Simulation summary

Formula & Symmetry & Method & Remark & Result & measured \\
\hline
wolframite-type GaTaO4 & P2/c & DFT (r2SCAN) & - & lattice thermal conductivity along a at 300 K by the Boltzmann equation in r2SCAN 10.02 W/(m K); lattice thermal conductivity along b at 300 K by the Boltzmann equation in r2SCAN 6.74 W/(m K); lattice thermal conductivity along c at 300 K by the Boltzmann equation in r2SCAN 11.57 W/(m K); free path beyond which half of the heat is carried at 300 K by the Boltzmann equation in r2SCAN 40.7 nm; mean lattice thermal conductivity with one isotope of each element at 300 K by the Boltzmann equation in r2SCAN 9.47 W/(m K); share of the heat-carrying phonons' scattering that is by four-phonon collisions at 300 K by the Boltzmann equation in r2SCAN 3.5 % & - \\
BeAl2O4 & Pnma & DFT (r2SCAN) & - & lattice thermal conductivity along a at 300 K by the Boltzmann equation in r2SCAN 20.14 W/(m K); lattice thermal conductivity along b at 300 K by the Boltzmann equation in r2SCAN 30.40 W/(m K); lattice thermal conductivity along c at 300 K by the Boltzmann equation in r2SCAN 34.40 W/(m K); free path beyond which half of the heat is carried at 300 K by the Boltzmann equation in r2SCAN 45.9 nm; mean lattice thermal conductivity with one isotope of each element at 300 K by the Boltzmann equation in r2SCAN 28.47 W/(m K); share of the heat-carrying phonons' scattering that is by four-phonon collisions at 300 K by the Boltzmann equation in r2SCAN 3.0 % & thermal conductivity 0.23 W/(cm K) (alexandrite, 300 K) \\
zinc-blende MgTe & - & DFT (r2SCAN) & - & lattice thermal conductivity along a at 300 K by the Boltzmann equation in r2SCAN 18.13 W/(m K); lattice thermal conductivity along b at 300 K by the Boltzmann equation in r2SCAN 18.13 W/(m K); lattice thermal conductivity along c at 300 K by the Boltzmann equation in r2SCAN 18.13 W/(m K); free path beyond which half of the heat is carried at 300 K by the Boltzmann equation in r2SCAN 122.3 nm; mean lattice thermal conductivity with one isotope of each element at 300 K by the Boltzmann equation in r2SCAN 19.22 W/(m K); share of the heat-carrying phonons' scattering that is by four-phonon collisions at 300 K by the Boltzmann equation in r2SCAN 18.8 % & - \\
Cu$_2$MgSiTeSe$_3$ & Cm, no. 8 & DFT (r2SCAN) & - & lattice thermal conductivity along a at 300 K by the Boltzmann equation in r2SCAN 4.24 W/(m K); lattice thermal conductivity along b at 300 K by the Boltzmann equation in r2SCAN 4.77 W/(m K); lattice thermal conductivity along c at 300 K by the Boltzmann equation in r2SCAN 4.11 W/(m K); free path beyond which half of the heat is carried at 300 K by the Boltzmann equation in r2SCAN 143.3 nm; mean lattice thermal conductivity with one isotope of each element at 300 K by the Boltzmann equation in r2SCAN 4.44 W/(m K); share of the heat-carrying phonons' scattering that is by four-phonon collisions at 300 K by the Boltzmann equation in r2SCAN 14.0 % & - \\
matlockite-type BiOI & - & r2SCAN+rVV10 & - & lattice thermal conductivity along a at 300 K by the Boltzmann equation in r2SCAN 3.71 W/(m K); lattice thermal conductivity along b at 300 K by the Boltzmann equation in r2SCAN 3.71 W/(m K); lattice thermal conductivity along c at 300 K by the Boltzmann equation in r2SCAN 0.57 W/(m K); free path beyond which half of the heat is carried at 300 K by the Boltzmann equation in r2SCAN 17.5 nm; mean lattice thermal conductivity with one isotope of each element at 300 K by the Boltzmann equation in r2SCAN 2.67 W/(m K); share of the heat-carrying phonons' scattering that is by four-phonon collisions at 300 K by the Boltzmann equation in r2SCAN 15.4 % & - \\
Ho3GaS6 & Cmc21 & DFT (r2SCAN) & - & lattice thermal conductivity along a at 300 K by the Boltzmann equation in r2SCAN 3.56 W/(m K); lattice thermal conductivity along b at 300 K by the Boltzmann equation in r2SCAN 2.56 W/(m K); lattice thermal conductivity along c at 300 K by the Boltzmann equation in r2SCAN 3.70 W/(m K); free path beyond which half of the heat is carried at 300 K by the Boltzmann equation in r2SCAN 64.8 nm; mean lattice thermal conductivity with one isotope of each element at 300 K by the Boltzmann equation in r2SCAN 3.28 W/(m K); share of the heat-carrying phonons' scattering that is by four-phonon collisions at 300 K by the Boltzmann equation in r2SCAN 5.0 % & - \\
ordered In$_{1.75}$Ga$_{0.25}$O$_3$ & C2/c, no. 15 & DFT (r2SCAN) & - & lattice thermal conductivity along a at 300 K by the Boltzmann equation in r2SCAN 8.72 W/(m K); lattice thermal conductivity along b at 300 K by the Boltzmann equation in r2SCAN 9.03 W/(m K); lattice thermal conductivity along c at 300 K by the Boltzmann equation in r2SCAN 9.06 W/(m K); free path beyond which half of the heat is carried at 300 K by the Boltzmann equation in r2SCAN 94.8 nm; mean lattice thermal conductivity with one isotope of each element at 300 K by the Boltzmann equation in r2SCAN 9.13 W/(m K); share of the heat-carrying phonons' scattering that is by four-phonon collisions at 300 K by the Boltzmann equation in r2SCAN 3.0 % & - \\
Ba$_4$Bi$_2$O & I4mm, no. 107 & DFT (r2SCAN) & - & lattice thermal conductivity along a at 300 K by the Boltzmann equation in r2SCAN 1.47 W/(m K); lattice thermal conductivity along b at 300 K by the Boltzmann equation in r2SCAN 1.47 W/(m K); lattice thermal conductivity along c at 300 K by the Boltzmann equation in r2SCAN 0.71 W/(m K); free path beyond which half of the heat is carried at 300 K by the Boltzmann equation in r2SCAN 14.0 nm; mean lattice thermal conductivity with one isotope of each element at 300 K by the Boltzmann equation in r2SCAN 1.22 W/(m K); share of the heat-carrying phonons' scattering that is by four-phonon collisions at 300 K by the Boltzmann equation in r2SCAN 14.0 % & - \\
cotunnite-type TiO$_2$ & - & DFT (r2SCAN) & - & lattice thermal conductivity along a at 300 K by the Boltzmann equation in r2SCAN 6.28 W/(m K); lattice thermal conductivity along b at 300 K by the Boltzmann equation in r2SCAN 6.70 W/(m K); lattice thermal conductivity along c at 300 K by the Boltzmann equation in r2SCAN 4.15 W/(m K); free path beyond which half of the heat is carried at 300 K by the Boltzmann equation in r2SCAN 3.9 nm; mean lattice thermal conductivity with one isotope of each element at 300 K by the Boltzmann equation in r2SCAN 5.73 W/(m K); share of the heat-carrying phonons' scattering that is by four-phonon collisions at 300 K by the Boltzmann equation in r2SCAN 11.0 % & TiO2 (phase not stated): thermal conductivity 9 W/(m K) (in the basal plane, 273 K); TiO2 (rutile, P42/mnm): thermal conductivity 12.9 W/(m K) (along c, 298 K) \\
Sr$_6$MgZr(BO$_3$)$_6$ & R-3, no. 148 & DFT (r2SCAN) & - & lattice thermal conductivity along a at 300 K by the Boltzmann equation in r2SCAN 1.55 W/(m K); lattice thermal conductivity along b at 300 K by the Boltzmann equation in r2SCAN 1.55 W/(m K); lattice thermal conductivity along c at 300 K by the Boltzmann equation in r2SCAN 2.03 W/(m K); free path beyond which half of the heat is carried at 300 K by the Boltzmann equation in r2SCAN 14.0 nm; mean lattice thermal conductivity with one isotope of each element at 300 K by the Boltzmann equation in r2SCAN 1.72 W/(m K); share of the heat-carrying phonons' scattering that is by four-phonon collisions at 300 K by the Boltzmann equation in r2SCAN 8.0 % & - \\
ScInF6 & R-3 & DFT (r2SCAN) & - & lattice thermal conductivity along a at 300 K by the Boltzmann equation in r2SCAN 2.81 W/(m K); lattice thermal conductivity along b at 300 K by the Boltzmann equation in r2SCAN 2.81 W/(m K); lattice thermal conductivity along c at 300 K by the Boltzmann equation in r2SCAN 3.95 W/(m K); free path beyond which half of the heat is carried at 300 K by the Boltzmann equation in r2SCAN 9.3 nm; mean lattice thermal conductivity with one isotope of each element at 300 K by the Boltzmann equation in r2SCAN 3.19 W/(m K); share of the heat-carrying phonons' scattering that is by four-phonon collisions at 300 K by the Boltzmann equation in r2SCAN 17.8 % & - \\
Y$_2$TeO$_6$ & P2$_1$2$_1$2$_1$, no. 19 & DFT (r2SCAN) & - & lattice thermal conductivity along a at 300 K by the Boltzmann equation in r2SCAN 4.64 W/(m K); lattice thermal conductivity along b at 300 K by the Boltzmann equation in r2SCAN 4.22 W/(m K); lattice thermal conductivity along c at 300 K by the Boltzmann equation in r2SCAN 4.16 W/(m K); free path beyond which half of the heat is carried at 300 K by the Boltzmann equation in r2SCAN 47.1 nm; mean lattice thermal conductivity with one isotope of each element at 300 K by the Boltzmann equation in r2SCAN 4.36 W/(m K); share of the heat-carrying phonons' scattering that is by four-phonon collisions at 300 K by the Boltzmann equation in r2SCAN 3.0 % & - \\
Nb$_2$SiTe$_4$ & P-1, no. 2 & r2SCAN+rVV10 & - & lattice thermal conductivity along a at 300 K by the Boltzmann equation in r2SCAN 18.58 W/(m K); lattice thermal conductivity along b at 300 K by the Boltzmann equation in r2SCAN 3.25 W/(m K); lattice thermal conductivity along c at 300 K by the Boltzmann equation in r2SCAN 17.56 W/(m K); free path beyond which half of the heat is carried at 300 K by the Boltzmann equation in r2SCAN 127.7 nm; mean lattice thermal conductivity with one isotope of each element at 300 K by the Boltzmann equation in r2SCAN 13.00 W/(m K); share of the heat-carrying phonons' scattering that is by four-phonon collisions at 300 K by the Boltzmann equation in r2SCAN 2.3 % & - \\
ScV$_3$O$_9$ & P2$_1$/m, no. 11 & DFT (r2SCAN) & - & lattice thermal conductivity along a at 300 K by the Boltzmann equation in r2SCAN 3.75 W/(m K); lattice thermal conductivity along b at 300 K by the Boltzmann equation in r2SCAN 4.43 W/(m K); lattice thermal conductivity along c at 300 K by the Boltzmann equation in r2SCAN 4.05 W/(m K); free path beyond which half of the heat is carried at 300 K by the Boltzmann equation in r2SCAN 25.6 nm; mean lattice thermal conductivity with one isotope of each element at 300 K by the Boltzmann equation in r2SCAN 4.04 W/(m K); share of the heat-carrying phonons' scattering that is by four-phonon collisions at 300 K by the Boltzmann equation in r2SCAN 7.8 % & - \\
NdTbS$_3$ & Pnma, no. 62 & DFT (r2SCAN) & - & lattice thermal conductivity along a at 300 K by the Boltzmann equation in r2SCAN 2.49 W/(m K); lattice thermal conductivity along b at 300 K by the Boltzmann equation in r2SCAN 4.08 W/(m K); lattice thermal conductivity along c at 300 K by the Boltzmann equation in r2SCAN 1.82 W/(m K); free path beyond which half of the heat is carried at 300 K by the Boltzmann equation in r2SCAN 24.8 nm; mean lattice thermal conductivity with one isotope of each element at 300 K by the Boltzmann equation in r2SCAN 2.81 W/(m K); share of the heat-carrying phonons' scattering that is by four-phonon collisions at 300 K by the Boltzmann equation in r2SCAN 4.3 % & - \\
MnAl2O4 spinel & Fd-3m & r2SCAN+rVV10 & without scattering by spins & lattice thermal conductivity along a at 300 K by the Boltzmann equation in r2SCAN 17.75 W/(m K); lattice thermal conductivity along b at 300 K by the Boltzmann equation in r2SCAN 17.75 W/(m K); lattice thermal conductivity along c at 300 K by the Boltzmann equation in r2SCAN 17.75 W/(m K); mean lattice thermal conductivity with one isotope of each element at 300 K by the Boltzmann equation in r2SCAN 17.76 W/(m K); lattice thermal conductivity in its best direction at 300 K by the Boltzmann equation in r2SCAN 17.75 W/(m K) & - \\
CuAl$_2$AsSe$_2$ & I-4m2, no. 119 & DFT (r2SCAN) & - & lattice thermal conductivity along a at 300 K by the Boltzmann equation in r2SCAN 9.89 W/(m K); lattice thermal conductivity along b at 300 K by the Boltzmann equation in r2SCAN 9.89 W/(m K); lattice thermal conductivity along c at 300 K by the Boltzmann equation in r2SCAN 4.77 W/(m K); free path beyond which half of the heat is carried at 300 K by the Boltzmann equation in r2SCAN 85.5 nm; mean lattice thermal conductivity with one isotope of each element at 300 K by the Boltzmann equation in r2SCAN 8.29 W/(m K); share of the heat-carrying phonons' scattering that is by four-phonon collisions at 300 K by the Boltzmann equation in r2SCAN 16.8 % & - \\
hexagonal antiperovskite Ba$_3$BiN & - & DFT (r2SCAN) & - & lattice thermal conductivity along a at 300 K by the Boltzmann equation in r2SCAN 0.72 W/(m K); lattice thermal conductivity along b at 300 K by the Boltzmann equation in r2SCAN 0.72 W/(m K); lattice thermal conductivity along c at 300 K by the Boltzmann equation in r2SCAN 2.39 W/(m K); free path beyond which half of the heat is carried at 300 K by the Boltzmann equation in r2SCAN 7.0 nm; mean lattice thermal conductivity with one isotope of each element at 300 K by the Boltzmann equation in r2SCAN 1.28 W/(m K); share of the heat-carrying phonons' scattering that is by four-phonon collisions at 300 K by the Boltzmann equation in r2SCAN 15.1 % & - \\
pyrochlore La$_2$Sn$_2$O$_7$ & - & DFT (r2SCAN) & - & lattice thermal conductivity along a at 300 K by the Boltzmann equation in r2SCAN 7.32 W/(m K); lattice thermal conductivity along b at 300 K by the Boltzmann equation in r2SCAN 7.32 W/(m K); lattice thermal conductivity along c at 300 K by the Boltzmann equation in r2SCAN 7.32 W/(m K); free path beyond which half of the heat is carried at 300 K by the Boltzmann equation in r2SCAN 126.3 nm; mean lattice thermal conductivity with one isotope of each element at 300 K by the Boltzmann equation in r2SCAN 7.34 W/(m K); share of the heat-carrying phonons' scattering that is by four-phonon collisions at 300 K by the Boltzmann equation in r2SCAN 6.0 % & - \\
Li5TaO5 & C2/m & DFT (r2SCAN) & - & lattice thermal conductivity along a at 300 K by the Boltzmann equation in r2SCAN 3.78 W/(m K); lattice thermal conductivity along b at 300 K by the Boltzmann equation in r2SCAN 7.82 W/(m K); lattice thermal conductivity along c at 300 K by the Boltzmann equation in r2SCAN 3.77 W/(m K); free path beyond which half of the heat is carried at 300 K by the Boltzmann equation in r2SCAN 18.1 nm; mean lattice thermal conductivity with one isotope of each element at 300 K by the Boltzmann equation in r2SCAN 5.13 W/(m K); share of the heat-carrying phonons' scattering that is by four-phonon collisions at 300 K by the Boltzmann equation in r2SCAN 13.3 % & - \\
Cd$_3$BeTe$_4$ & P-43m, no. 215 & r2SCAN+rVV10 & - & lattice thermal conductivity along a at 300 K by the Boltzmann equation in r2SCAN 4.49 W/(m K); lattice thermal conductivity along b at 300 K by the Boltzmann equation in r2SCAN 4.49 W/(m K); lattice thermal conductivity along c at 300 K by the Boltzmann equation in r2SCAN 4.49 W/(m K); free path beyond which half of the heat is carried at 300 K by the Boltzmann equation in r2SCAN 68.8 nm; mean lattice thermal conductivity with one isotope of each element at 300 K by the Boltzmann equation in r2SCAN 4.58 W/(m K); share of the heat-carrying phonons' scattering that is by four-phonon collisions at 300 K by the Boltzmann equation in r2SCAN 21.6 % & - \\
α-Sm$_2$S$_3$ & Pnma, no. 62 & DFT (r2SCAN) & - & lattice thermal conductivity along a at 300 K by the Boltzmann equation in r2SCAN 2.32 W/(m K); lattice thermal conductivity along b at 300 K by the Boltzmann equation in r2SCAN 4.03 W/(m K); lattice thermal conductivity along c at 300 K by the Boltzmann equation in r2SCAN 1.86 W/(m K); free path beyond which half of the heat is carried at 300 K by the Boltzmann equation in r2SCAN 27.1 nm; mean lattice thermal conductivity with one isotope of each element at 300 K by the Boltzmann equation in r2SCAN 2.78 W/(m K); share of the heat-carrying phonons' scattering that is by four-phonon collisions at 300 K by the Boltzmann equation in r2SCAN 5.4 % & - \\
Sc$_2$WO$_6$ & P4$_2$/mnm, no. 136 & DFT (r2SCAN) & - & lattice thermal conductivity along a at 300 K by the Boltzmann equation in r2SCAN 10.43 W/(m K); lattice thermal conductivity along b at 300 K by the Boltzmann equation in r2SCAN 10.43 W/(m K); lattice thermal conductivity along c at 300 K by the Boltzmann equation in r2SCAN 9.58 W/(m K); free path beyond which half of the heat is carried at 300 K by the Boltzmann equation in r2SCAN 51.5 nm; mean lattice thermal conductivity with one isotope of each element at 300 K by the Boltzmann equation in r2SCAN 10.19 W/(m K); share of the heat-carrying phonons' scattering that is by four-phonon collisions at 300 K by the Boltzmann equation in r2SCAN 7.1 % & - \\
Mg$_3$Al$_2$Se$_6$ & R3, no. 146 & r2SCAN+rVV10 & - & lattice thermal conductivity along a at 300 K by the Boltzmann equation in r2SCAN 4.32 W/(m K); lattice thermal conductivity along b at 300 K by the Boltzmann equation in r2SCAN 4.32 W/(m K); lattice thermal conductivity along c at 300 K by the Boltzmann equation in r2SCAN 4.66 W/(m K); free path beyond which half of the heat is carried at 300 K by the Boltzmann equation in r2SCAN 75.5 nm; mean lattice thermal conductivity with one isotope of each element at 300 K by the Boltzmann equation in r2SCAN 4.53 W/(m K); share of the heat-carrying phonons' scattering that is by four-phonon collisions at 300 K by the Boltzmann equation in r2SCAN 8.5 % & - \\